Computed values

HSE06 with spin-orbit coupling where it matters, at 300 K run on GeSi (#62) finished: density-of-states mass of the electrons in HSE06 = 0.49 mₑ
HSE06 with spin-orbit coupling where it matters, at 300 K run on InZnNS (#160), carriers: electrons finished: density-of-states mass of the electrons in HSE06 = 0.15 mₑ